DFT results

antiperovskite Mn3InN (Pm-3m) / r2SCAN+rVV10 / spontaneous volume magnetostriction ωs relative to the non-magnetic state: 21.96 % / unit-cell deformation ΣM between spin-polarised and non-spin-polarised structures: 4.09 %